{"formula": "SrNaP", "sg": "P-62m", "xc": "G0W0 with the Wannier-Mott model (from r2SCAN)", "remark": "with the binding by the Wannier-Mott model", "computed optical band gap (G0W0-BSE) [eV]": 2.43}
{"formula": "KNH2", "sg": "P21/m", "xc": "G0W0 with the Bethe-Salpeter equation (from r2SCAN)", "computed optical band gap (G0W0-BSE) [eV]": 4.11, "lowest direct exciton energy (G0W0+BSE) [eV]": 4.11, "computed Eb of the optical-gap exciton [eV]": 0.93}
{"formula": "NbCa7Si2N9", "sg": "P21/m", "xc": "G0W0 with the Bethe-Salpeter equation (from r2SCAN)", "computed optical band gap (G0W0-BSE) [eV]": 3.36, "lowest direct exciton energy (G0W0+BSE) [eV]": 3.36, "computed Eb of the optical-gap exciton [eV]": 0.30}
{"formula": "TcBa2NaH6", "sg": "Fm-3m", "xc": "G0W0 with the Bethe-Salpeter equation (from r2SCAN)", "remark": "estimated for the indirect exciton, with the direct one at 1.71 eV", "computed optical band gap (G0W0-BSE) [eV]": 1.44}
{"formula": "RbGeH3", "sg": "Pnma", "xc": "G0W0 with the Bethe-Salpeter equation (from r2SCAN)", "computed optical band gap (G0W0-BSE) [eV]": 3.97, "lowest direct exciton energy (G0W0+BSE) [eV]": 3.97, "computed Eb of the optical-gap exciton [eV]": 0.65}
{"formula": "ScRbS2", "sg": "R-3m", "xc": "G0W0 with the Bethe-Salpeter equation (from r2SCAN)", "remark": "estimated for the indirect exciton, with the direct one at 3.93 eV", "computed optical band gap (G0W0-BSE) [eV]": 3.02}
{"formula": "NbTl3Te4", "sg": "I-43m", "xc": "G0W0 with the Wannier-Mott model (from r2SCAN)", "remark": "with the binding by the Wannier-Mott model", "computed optical band gap (G0W0-BSE) [eV]": 2.03}
{"formula": "scheelite-type TcRbO4", "xc": "G0W0 with the Bethe-Salpeter equation (from r2SCAN)", "computed optical band gap (G0W0-BSE) [eV]": 3.49, "lowest direct exciton energy (G0W0+BSE) [eV]": 3.49, "computed Eb of the optical-gap exciton [eV]": 3.13}